GGA-PBEsol run on ScInGa2Al3N7 [Cm] finished: energy of mixing from ScGa3Al3N7 and ScIn3Al3N7 in the Cm structure = 2.101 meV/atom, hole mass (harmonic mean over directions) = 1.156 m_e